Within r²SCAN+U, triclinic MnCuF6 (space group #2) (element: Li) is found to have a mean voltage of filling it with Li of 4.68 V and a capacity on filling it with Li of 112 mAh/g.
ferric vanadate-II (element: Li) was studied in r²SCAN+U, where its mean voltage of filling it with Li equals 3.03 V and its capacity on filling it with Li equals 151 mAh/g.